DFT results

We ran r²SCAN+rVV10 on Ba1 Mg1 P1 (P4/nmm, #129) (remark: metallic, and in good metals electrons carry most of the heat) and found that its K/μ is 1.76, its speed of sound (longitudinal) is 3.97 km s⁻¹, its transverse acoustic velocity is 2.26 km s⁻¹, its average speed of sound is 2.51 km s⁻¹, its Debye temperature (Θ_D) is 238 K and its κ_ph,min is 0.48 W m-1 K-1.